Calculated properties

Compound  Symmetry  Case  Theory  Remark  Result
calcium titanate-type magnesium aluminate  -  interstitial oxygen  HSE06 hybrid DFT  further charges may be stable  transition level above valence band (0/-1) 4.30 eV; transition level below conduction band (0/-1) 2.82 eV; transition level above valence band (-1/-2) 5.34 eV; transition level below conduction band (-1/-2) 1.78 eV
Ba<sub>2</sub>TiS<sub>4</sub>  P2<sub>1</sub>/m, no. 11  niobium dopant on a titanium site, in the growth that favours it most  r2SCAN+rVV10 with HSE06 band edges  further charges may be stable  formation energy with Fermi level in mid gap 0.34 eV
Zn<sub>2</sub>SnSiP<sub>4</sub>  I-4, no. 82  vanadium dopant on a tin site  r2SCAN with HSE06 band edges  -  transition level above valence band (+1/0) 0.07 eV; transition level below conduction band (+1/0) 1.88 eV; transition level above valence band (0/-1) 0.74 eV; transition level below conduction band (0/-1) 1.20 eV
HfNi2Si2  I4/mmm  (001) surface, ending in half a plane of Hf over Si  r2SCAN meta-GGA  -  surface energy 2.3 J/m²
scheelite-type yttrium orthovanadate  -  magnesium dopant on an yttrium site  r2SCAN with HSE06 band edges  further charges may be stable  zero phonon line (electron capture at charge 0) 3.65 eV; relaxation energy (electron capture at charge 0) 0.97 eV; mean phonon energy (electron capture at charge 0) 70 meV; lower bound on the Huang Rhys factor (electron capture at charge 0) 13.8; classical barrier to nonradiative capture (electron capture at charge 0) 1.85 eV; emission peak if radiative (electron capture at charge 0) 2.68 eV
CaPt<sub>3</sub>Ga<sub>2</sub>  P6/mmm, no. 191  (10-10) surface plane, a half-occupied layer of CaPt termination above Ga  r2SCAN meta-GGA  -  outer atoms move out from slab middle (Ca) -0.42 Å; outer atoms move out from slab middle (Pt) -0.11 Å
stibioclaudetite (SbAsO<sub>3</sub>)  P2<sub>1</sub>/c, no. 14  (010) surface plane, AsO termination above SbO  r2SCAN+rVV10  -  outer atoms move out from slab middle (O) -0.11 Å; outer atoms move out from slab middle (As) 0.01 Å
La<sub>2</sub>SbN  P4/nmm, no. 129  (101) surface plane, Sb termination above La  r2SCAN+rVV10  -  tensile surface stress averaged over directions 1.4 N/m
rubidium molybdenyl iodate  Pna2<sub>1</sub>, no. 33  interstitial hydrogen  DD-RSH-CAM  -  transition level above valence band (+1/0) 3.33 eV; transition level below conduction band (+1/0) 1.80 eV
Cu3Au-type Pt<sub>3</sub>Sn  -  (111) surface plane, Pt<sub>3</sub>Sn termination above Pt<sub>3</sub>Sn  r2SCAN meta-GGA  -  outer atoms move out from slab middle (Pt) -0.06 Å; outer atoms move out from slab middle (Sn) 0.18 Å
LaAgOTe  P4/nmm  V on La's site  r2SCAN with HSE06 band edges  further charges may be stable  unpaired electrons (charge 0) 2; unpaired electrons (charge -1) 3; unpaired electrons (charge -2) 4
Rb2NbF6  P-3m1  (0001) surface, ending in Rb over 3 F  r2SCAN meta-GGA  -  moment within spheres of topmost atoms (Nb) 0.48 μB
diamond cubic Si  Fd-3m  Ge on Si's site next to interstitial Cr  r2SCAN meta-GGA  -  binding energy (positive if they attract) (Ge_Si(0) + Cr_i(+1) → Ge_Si–Cr_i(+1)) -0.03 eV
ScIn(BO<sub>3</sub>)<sub>2</sub>  R-3, no. 148  indium vacancy  HSE06 hybrid DFT  -  transition level above valence band (+1/0) 1.00 eV; transition level below conduction band (+1/0) 4.98 eV; transition level above valence band (-2/-3) 1.66 eV; transition level below conduction band (-2/-3) 4.32 eV
β-tellurium dioxide  -  (100) surface plane, Te termination above O, from the bulk band edges  HSE06 hybrid DFT  -  ionization potential 5.7 eV
Y<sub>2</sub>TeSe<sub>2</sub>  Immm, no. 71  tellurium vacancy  r2SCAN+rVV10 with HSE06 band edges  further charges may be stable  zero phonon line (hole capture at charge +1) 1.48 eV; relaxation energy (hole capture at charge +1) 0.53 eV; mean phonon energy (hole capture at charge +1) 18 meV; lower bound on the Huang Rhys factor (hole capture at charge +1) 30.3; classical barrier to nonradiative capture (hole capture at charge +1) 0.42 eV; emission peak if radiative (hole capture at charge +1) 0.95 eV
2H-CuInO2  P63/mmc  Cl on O's site, in the growth that favours it most  r2SCAN with HSE06 band edges  -  formation energy with Fermi level at valence band top (charge +1) 1.03 eV; formation energy with Fermi level at valence band top (charge 0) 2.61 eV
Sc6NiTe2  P-62m  (0001) surface, ending in Sc3Te2 over Sc3Ni and, on the other side, ending in Sc3Ni over Sc3Te2  r2SCAN meta-GGA  -  mean surface energy 1.17 J/m²; mean tensile surface stress averaged over directions 0.8 N/m
MgCd<sub>2</sub>ZnSe<sub>4</sub>  I-4, no. 82  indium dopant on a cadmium site, site 2b at 0 0 0.5, in the growth that favours it most  r2SCAN+rVV10 with HSE06 band edges  -  formation energy with Fermi level in mid gap -0.26 eV
EuZnGe  P6<sub>3</sub>/mmc, no. 194  (0001) surface plane, ZnGe termination above Eu and, on the other side, Eu termination above ZnGe  r2SCAN meta-GGA  -  mean surface energy 1.14 J/m²; mean tensile surface stress averaged over directions -0.1 N/m
MnSc<sub>2</sub>TeO<sub>8</sub>  Cmmm, no. 65  (021) surface plane, a half-occupied layer of O termination above a half-occupied layer of TeO<sub>2</sub>, a half-occupied layer of O and Sc, from the bulk band edges  HSE06 hybrid DFT  -  electron affinity 5.4 eV
wurtzite aluminum nitride  -  complex formed by an yttrium dopant on an aluminum site and a nitrogen vacancy  PBE0  -  binding energy (positive if they attract) (Y_Al(0) + v_N(+3) → Y_Al–v_N(+3)) 1.14 eV; binding energy (positive if they attract) (Y_Al(0) + v_N(+2) → Y_Al–v_N(+2)) 1.14 eV; binding energy (positive if they attract) (Y_Al(0) + v_N(+1) → Y_Al–v_N(+1)) 0.83 eV; binding energy (positive if they attract) (Y_Al(0) + v_N(0) → Y_Al–v_N(0)) 1.32 eV; binding energy (positive if they attract) (Y_Al(0) + v_N(-1) → Y_Al–v_N(-1)) 1.75 eV; binding energy (positive if they attract) (Y_Al(0) + v_N(-2) → Y_Al–v_N(-2)) 1.97 eV
Cd<sub>2</sub>GeP<sub>4</sub>  Pnma, no. 62  silicon dopant on a phosphorus site, site 4c at 0.1 0.25 0.42, in the growth that favours it most  r2SCAN with HSE06 band edges  -  formation energy with Fermi level in mid gap 0.96 eV
C<sub>7</sub>H<sub>14</sub>AgF<sub>3</sub>O<sub>3</sub>S<sub>4</sub>Si  P2<sub>1</sub>, no. 4  (001) surface plane, H termination above a half-occupied layer of H, H, C and 2 H  r2SCAN+rVV10  -  surface energy 0.1 J/m²